DFT results

DFT (PBEsol) predicts that polar orthorhombic (Pca21) HfO2 with Ce on 6.25% of the cation sites (clamped to the polar phase's (001) plane at +2% biaxial strain, in its own lowest orientation, one quasi-random Hf30Ce2O64 cell) (remark: not checked against measurements) has a theoretical bandgap energy (counting any defect levels) of 2.03 eV.
r²SCAN+rVV10 predicts that a full inhibitor layer of butylphosphonic acid (bound by BuPO3H2 → BuPO3H2*) on TiN(111) ending in a complete oxygen layer at the would-be nitrogen sites, with every third O atom bonded to H (supercell area 1.62 nm², surface density 4.9 molecules per nm²) (remark: some protons have moved) has a work function of 3.15 eV.
r²SCAN+rVV10 gives a substrate-free HfO2 film 6 cation layers thick, cut parallel to the (101) plane of the tetragonal P42/nmc crystal (bare slab with 1 Mg replacing surface-layer Hf and 1 oxygen vacancy per 45 Å² in-plane cell, indices in the 3.6 × 3.6 × 5.2 Å basis) (remark: this method missed its lab check; includes the doped film's leaving its phase; includes the doped film's leaving its phase with the dopants in the middle) a segregation energy from the film's middle (negative if favorable) of -0.939 eV per Mg.
a mean-field microkinetic model on r²SCAN+rVV10//rev-vdW-DF2 (worse than guessing on published processes) predicts that Ta(N(CH3)2)5/Al(C2H5)3 thermal ALD of Al3Ta on Al-terminated Al3Ta(110) (doses: 10 Pa for 2 s then 100 Pa for 10 s, with 5 s purges) (remark: this model missed its lab check; the model has no sink for the precursor's carbon, so any that stays limits growth; the cycles deposit an excess of the co-reactant's metal, with solid AlN favoured; the co-reactant alone keeps depositing its own metal) has a net per-cycle Al growth at 200 °C of 1.2 atoms/nm², a net per-cycle Ta growth at 200 °C of 0.00 atoms/nm², a net per-cycle Al growth at 300 °C of 54 atoms/nm² and a net per-cycle Ta growth at 300 °C of 0.012 atoms/nm².
ωB97M-V//ωB97X-D3(BJ) gives gaseous Fe(C4H6)(CO)2 (name: (butadiene)dicarbonyliron) (remark: a ground state's spin is unsure) a multiplicity of the electronic ground state of 3.
ωB97M-V//r²SCAN+rVV10 predicts that the reaction SiH3Me → SiH2Me* + H* (opening one of the surface's Si-Si bonds; SiH3Me = methylsilane) on silicon (100) surface, 2×1 dimer reconstruction, with one hydrogen atom on each dimer atom (lateral cell area: 1.18 nm²) (remark: r2SCAN+rVV10 missed its lab check on barriers) has a reaction barrier from the adsorbed state of 2.37 eV and a transition-state energy relative to the separated reactants of 2.04 eV.
r²SCAN+rVV10 gives the reaction H(surface) + HBr(g) → Br(surface) + H2(g) on Si0.5Ge0.5(100)-(2×1), one H on each dimer atom, with 3.3 H nm⁻² subsequently substituted by Br (lateral cell area of 1.23 nm²) (remark: this method missed its lab check on metals; one random arrangement of the alloy) a mean energy of reaction for building up this coverage from zero of -0.93 eV and an interval-averaged reaction energy (coverage from 1.6/nm² to the current coverage) of -0.92 eV.
ωB97M-V//ωB97X-D3(BJ) gives gaseous Fe(CO)4(CNMe) (name: tetracarbonyl(methyl isocyanide)iron) (remark: not checked against measurements) a vertical electron detachment energy of the weakly bound anionic fragment complex of 3.05 eV.